formula & symmetry & case & method & remark & result \\
\hline
dipolar dissociation (DD) channel e⁻ + (CH$_2$SiH$_3$)$_2$ → [SiH$_3$]⁻ + [SiH$_3$CH$_2$CH$_2$]⁺ + e⁻ (gas phase) & - & parent molecule: 1,4-disilabutane & r2SCAN-D4//ωB97X-D3(BJ) & not checked against measurements & 0 K thermochemical threshold energy 9.09 eV \\
gas-phase reaction Ge(Me-amd)2 + H2O → Ge(OH)(Me-amd) + HMe-amd & - & Me-amd: N,N'-dimethylacetamidinato & ωB97M-V//PBE0-D3(BJ) & not checked against measurements; the barrier from the reactants' complex may be much higher & one-step enthalpic barrier at 298 K, measured from the isolated reactants 38.9 kJ/mol; G$_{TS}$ − ΣG(separated reactants) at 298 K and 1 bar, one step 91 kJ/mol; G$_{TS}$ − ΣG(separated reactants) at 500 K and 1 bar, one step 124 kJ/mol; G$_{TS}$ − ΣG(separated reactants) at 700 K and 1 bar, one step 155 kJ/mol \\
amorphous indium gallium oxide with an atomic In:Ga ratio of 1:1 & - & Ga atom (neighbours O at 1.83, 1.85 and 1.89 Å; H at 1.64 Å; nearest metal In at 3.16 Å; 1.64 Å from the defect) at an O vacancy holding two H (charge 0; as two H on metals; the missing O was bonded to 1 In and 2 Ga; nearest metals Ga at 1.9 Å, Ga at 2.0 Å, In at 2.2 Å, In at 3.5 Å and Ga at 3.7 Å) & LAK on r2SCAN geometries & such values missed their lab check; a learned potential made the glass & C_Q(⁷¹Ga) -16.2 MHz; quadrupolar asymmetry parameter η$_Q$ 0.20 \\
hydroxylated anatase TiO$_2$(001), with 4.7 terminal OH per nm² & - & etch step *Ti + *OH + HBr(g) → *Ti-Br + H2O(g) (HBr turning OH into H2O), 1.28 nm² supercell & HSE06-D3(BJ)//r2SCAN+rVV10 & not checked against measurements; other bonds change too & energy of the separated products relative to the separated reactants, at the most favourable site found -0.18 eV \\
reaction Ni(CH3N(CH2)CH2CH(CH3)O)* → Ni* + CH3N(CH2)CH2CH(CH3)O* on Ni-terminated δ-Ni2Si(100) (axes b < a < c) & - & - & optB88-vdW//rev-vdW-DF2 & this method puts whole depositions too far uphill & surface reaction energy ΔE, each adsorbate in its own cell -0.26 eV \\
germanium-alloyed rutile TiO$_2$ containing 1 Ge in place of Ti per 8 formula units & - & (110) epilayer with +2% biaxial strain, sp. gr. C2/m & HSE06 on r2SCAN+rVV10 geometries & not checked against measurements; for one orientation of the dopants & calculated bandgap energy 3.41 eV \\
clean (110)-oriented RuAl surface & - & C atom (in C14H17Ru; bonded to 3 H and C; one of 2 alike) of reacted Ru(EtCp)2 (split into C14H17Ru (on Al and Ru) and H (on Ru)), adsorbed at an areal density of 1.00/nm² & RPBE ΔSCF on r2SCAN+rVV10 geometries & not checked against measurements; other products may be lower; the hole is probably overscreened in this small cell & core-level C 1s binding-energy shift (relative to C bonded to 3 H and C in gaseous Ru(EtCp)2, after adding the adsorbate-free surface's work function) -0.46 eV \\
gaseous OPh & - & name: phenoxyl radical & r2SCAN-D4//ωB97X-D3(BJ) & this method's mean absolute error is over its lab check's limit & electron affinity E(optimized neutral) − E(optimized anion) 2.16 eV \\
the gas-phase reaction Ti(CH3)2Cp2 → TiCp2 + C2H6 & - & - & CCSD(T)//PBE0-D3(BJ) & the same calculation in ωB97M-V missed its lab check on main-group barriers; the products need a change of spin & enthalpy barrier at 298 K for one step 157.3 kJ/mol \\
neutral Li atom interacting with a neutral Ba atom in vacuum & - & lowest-energy state found, separate α and β spatial orbitals & scalar-relativistic r2SCAN & - & net number of unpaired electrons at 0.8 Å 3; net number of unpaired electrons at 0.9 Å 3; net number of unpaired electrons at 1 Å 3; net number of unpaired electrons at 1.1 Å 3; net number of unpaired electrons at 1.2 Å 3; net number of unpaired electrons at 1.3 Å 3 \\
a single Co adatom on Co(0001) with Ag in a quarter of its top layer & - & - & transition-state theory on r2SCAN+rVV10 with RPBE's prefactor & not checked against measurements; the added element's arrangement is assumed & per-path rate constant for hopping in the lowest-barrier direction at 25 °C 3.7 s⁻¹; per-path rate constant for hopping in the lowest-barrier direction at 100 °C 1000 s⁻¹; per-path rate constant for hopping in the lowest-barrier direction at 250 °C 630000 s⁻¹; per-path rate constant for hopping in the lowest-barrier direction at 400 °C 2.2e+07 s⁻¹ \\
osmium monosilicide & Pm$\bar{3}$m & Si vacancy & r²SCAN & - & defect relaxation volume (108-site supercell) -5.1 Å^3 \\